DFT results

a-InGaZnO (In:Ga:Zn = 1:3:2), O atom (bonded to 3 Ga and 1 Zn; to 2 Ga and 1 Zn without the defect; 1.85 Å from the defect) at an O vacancy (charge +2; the missing O was bonded to 3 Ga; nearest metals Ga at 1.9 Å, Ga at 1.9 Å, Ga at 2.4 Å, Zn at 2.7 Å and Zn at 3.1 Å) / HSE06 on r2SCAN geometries (remark: such values missed their lab check; a learned potential made the glass) / ¹⁷O QCC (C_Q): -3.18 MHz
monoclinic HfO$_2$($\bar{1}$11) hydroxylated to 2.3 bridged and 2.3 terminal OH groups/nm², F atom (bonded to Cl) of intact adsorbed ClF3, areal coverage of 0.76 per square nanometer / r2SCAN ΔSCF on r2SCAN+rVV10 geometries (remark: not checked against measurements; partly dissociated, with a bond stretched by over 18%; at best metastable, as a reacted form is lower; less sure, as electrons probably drifted into a level that the hole pulls down) / ΔBE(F 1s) vs. F bonded to Cl at 1.61 Å in ClF$_3$(g): -5.67 eV / final-state (screening) part of the F 1s shift (relative to F bonded to Cl in gaseous ClF3, 1.61 Å from its heavy neighbour): -2.50 eV
am-InGaZnO$_4$, Zn atom (bonded to 4 O; 3.07 Å from the defect) at an O vacancy holding two H (charge +2; as one H on metal and a hydroxyl; the missing O was bonded to 1 In and 2 Ga; nearest metals Ga at 1.9 Å, Ga at 2.1 Å, In at 2.3 Å, Zn at 2.9 Å and Zn at 3.1 Å) / r2SCAN (remark: such values missed their lab check; a learned potential made the glass; includes a lasting rearrangement of the glass) / ⁶⁷Zn quadrupolar coupling constant C_Q: -24.7 MHz / asymmetry η$_Q$ of the quadrupole coupling tensor: 0.62
SiH(NMe2)3 adsorbed on bare CoSi2(111), ending in a Si-Co-Si trilayer, molecular adsorbate, areal density 0.91 nm⁻² / rev-vdW-DF2 (remark: at best metastable, as a reacted form is lower in r2SCAN+rVV10) / shortest N_ads–Si_surf bond distance: 2.15 angstrom
Si at the bcc Mo Σ11 (332)[1$\bar{1}$0] symmetric tilt boundary, 1 solute atom per 0.93 nm² / r2SCAN (remark: not checked against measurements) / free surface segregation energy E$_{seg}$ (bulk Mo substitutional reference, most stable site on either fracture surface, exothermic negative): -1.35 eV
adsorbed Al(C$_2$H$_5$)F$_2$ on the Al-terminated γ-TiAl(110) surface / optB88-vdW//rev-vdW-DF2 (remark: the same calculation in rev-vdW-DF2 missed its lab check on binding energies) / Gibbs adsorption energy within the harmonic approximation at 200 °C and 10 Pa: -0.63 eV / Gibbs adsorption energy within the harmonic approximation at 300 °C and 10 Pa: -0.35 eV / Gibbs adsorption energy within the harmonic approximation at 400 °C and 10 Pa: -0.08 eV
amorphous In-Ga-Zn oxide (In:Ga:Zn = 1:2:1), In atom (neighbours O at 2.04, 2.13, 2.25 and 2.40 Å; H at 1.78 Å; nearest metal Ga at 3.05 Å; 1.78 Å from the defect) at interstitial H (charge -1; as H on metal; nearest metals In at 1.8 Å, In at 2.6 Å, In at 3.2 Å, In at 3.4 Å and Ga at 3.4 Å) / r2SCAN (remark: such values missed their lab check, which had only other elements; a learned potential made the glass; usually not the lowest form at this charge) / ¹¹⁵In NMR quadrupolar coupling parameter C_Q: -323 MHz / asymmetry η$_Q$ of the quadrupole coupling tensor: 0.49
B2 Ta1 in P6/mmm, hydrogen interstitial defect, 1 bar H$_2$ atmosphere, in the absence of compound formation / r2SCAN+rVV10 on rescaled r2SCAN geometries (remark: not checked against measurements; the real crystal is probably full of vacancies, unlike this ideal one) / log10 of the hydrogen solubility (atoms per host atom) at 100 °C: -39.8 / log10 of the hydrogen solubility (atoms per host atom) at 400 °C: -23.6 / log10 of the hydrogen solubility (atoms per host atom) at 800 °C: -16.2
gaseous GeMe3Cl⁺, doublet, cation of: chlorotrimethylgermane / ωB97X-D3(BJ) / θ$_{max}$(C–Ge–Cl): 114 °
a-InGaZnO (In:Ga:Zn = 1:3:6), O atom (bonded to 1 Ga and 3 Zn; 2.83 Å from the defect) at interstitial H (charge -1; as H on metal; nearest metals Ga at 1.6 Å, Ga at 2.3 Å, Zn at 2.6 Å, Zn at 3.1 Å and Zn at 3.3 Å) / HSE06 on r2SCAN geometries (remark: such values missed their lab check; a learned potential made the glass; usually not the lowest form at this charge; the sign means little, as η is near 1) / ¹⁷O QCC (C_Q): -1.82 MHz
gas-phase TS for protolytic formation of Ir(CH$_3$O)(CO)$_3$ from Ir(CH$_2$CHCH$_2$)(CO)$_3$ and CH$_3$OH with release of CH$_3$CHCH$_2$, singlet PES / ωB97X-D3(BJ) / length of the breaking Ir–C bond: 2.31 angstrom / Ir–C Mayer BO (bond being broken): 0.62 / length of the breaking H–O bond: 1.19 angstrom / H–O Mayer BO (bond being broken): 0.45 / bond-forming Ir···O distance: 2.08 angstrom / BO_Mayer(Ir–O) of the forming bond: 0.43
gas-phase ion-pair formation e⁻ + Mo(iPr)Cl5 → MoCl5⁻ + iPr⁺ + e⁻ / ωB97M-V//ωB97X-D3(BJ) (remark: not checked against measurements; far from the other functionals) / thermochemical onset at 0 K: 3.30 eV